At the r2SCAN+U level, a (001)-oriented surface of Rb7Cu6O13 (Cmcm, no. 63) shows a specific surface energy of 0.25 J/m2.

According to r2SCAN+U, the (110) surface of Sr3Fe4O9 (Im-3) (remark: may be polar) has a specific surface energy of 1.04 J/m2.

At the r²SCAN level, a (101)-oriented surface of Fe2GeO5 (P2/m, no. 10) shows a specific surface energy of 1.16 J/m2.

At the r²SCAN level, a (100)-oriented surface of Sm6Fe2Ga (Immm, no. 71) shows a specific surface energy of 0.98 J/m2.

According to r²SCAN, a (10-12)-oriented surface of ScOs2BC2 (P63/mmc, no. 194) has a specific surface energy of 1.99 J/m2.

According to r²SCAN, a (40-1)-oriented surface of Mo6Co5Si7 (C2/m, no. 12) (spin polarisation off) has a specific surface energy of 2.54 J/m2.

At the r²SCAN level, a (10-10)-oriented surface of La3Cu2In3 (P-62m, no. 189) (remark: perhaps lowered by a distortion) shows a specific surface energy of 0.94 J/m2.

According to r2SCAN+rVV10, a (11-1)-oriented surface of AgSbSe (P21/c, no. 14) has a specific surface energy of 0.35 J/m2.

At the r²SCAN level, a (112)-oriented surface of Fe2MnAl (I4/mmm, no. 139) shows a specific surface energy of 1.90 J/m2.

According to r²SCAN, a (11-21)-oriented surface of NbNiSi (P-62m, no. 189) (spin polarisation off) has a specific surface energy of 2.19 J/m2.

At the PBEsol level, a (100)-oriented surface of TiTaCo6 (Fm-3m, no. 225) (spin polarisation off) shows a specific surface energy of 3.32 J/m2.

At the r²SCAN level, the (103) surface of NbV7O8 (I-42m) shows a specific surface energy of 1.50 J/m2.

According to r²SCAN, the (110) surface of monoclinic ZrO2 (P21/c) has a specific surface energy of 1.46 J/m2. In experiments on ZrO2 (monoclinic, P21/c), the mean surface energy is 1.9 J/m² (surface enthalpy, derived from calorimetric data).

At the r²SCAN level, the (130) surface of Fe4Ir (I4/m) shows a specific surface energy of 2.69 J/m2.

According to r²SCAN, a (210)-oriented surface of LiZn2FeS4 (Pmc21, no. 26) has a specific surface energy of 0.51 J/m2.

At the r²SCAN level, a (201)-oriented surface of Mg2MnNi2Ga (C2, no. 5) shows a specific surface energy of 1.46 J/m2.

At the r2SCAN+rVV10 level, the (011) surface of C24H20O2N8S16 (P-1) shows a specific surface energy of 0.15 J/m2.

According to r²SCAN, a (101)-oriented surface of ordered AuGa1.5Al0.5 (P4/nmm, no. 129) has a specific surface energy of 0.92 J/m2.

According to r2SCAN+rVV10, a (0001)-oriented surface of K2Hg3Sn2 (R-3m, no. 166) has a specific surface energy of 0.26 J/m2.

At the r²SCAN level, a (110)-oriented surface of Mn2SiN3 (Cmc21, no. 36) shows a specific surface energy of 1.85 J/m2.

According to r2SCAN+rVV10, a (001)-oriented surface of Ag2MgSnSe4 (I-42m, no. 121) (remark: may be polar) has a specific surface energy of 1.02 J/m2.

At the r2SCAN+rVV10 level, a (01-11)-oriented surface of Co2Rh (P-3m1, no. 164) shows a specific surface energy of 2.34 J/m2.

At the r²SCAN level, a (01-12)-oriented surface of ZrNb3Fe8 (P3m1, no. 156) shows a specific surface energy of 2.64 J/m2.

According to r²SCAN, the (310) surface of spinel ZnCr2S4 (Fd-3m) (remark: may be polar) has a specific surface energy of 0.97 J/m2.

At the r²SCAN level, a (011)-oriented surface of ZnGe2(NH3)2(CH3)2S4 (I212121, no. 24) (remark: may be polar) shows a specific surface energy of 0.25 J/m2.

At the r²SCAN level, a (111)-oriented surface of Co3Ni4Pt (Pmmm, no. 47) shows a specific surface energy of 2.37 J/m2.

At the r²SCAN level, a (10-11)-oriented surface of Hf3O (R-3c, no. 167) shows a specific surface energy of 2.24 J/m2.

At the r²SCAN level, a (11-20)-oriented surface of MnFeGe (P-3m1, no. 164) shows a specific surface energy of 1.39 J/m2.

According to r2SCAN+U, a (11-20)-oriented surface of SrMnO2 (P3m1, no. 156) has a specific surface energy of 0.66 J/m2.

According to r²SCAN, a (103)-oriented surface of ZrWN2 (Pnma, no. 62) has a specific surface energy of 2.00 J/m2.

At the r²SCAN level, a (100)-oriented surface of BaLu2Se4 (Pnma, no. 62) shows a specific surface energy of 0.58 J/m2.

According to r²SCAN, the (110) surface of Cd3Cr9AsS15 (Pm) has a specific surface energy of 0.70 J/m2.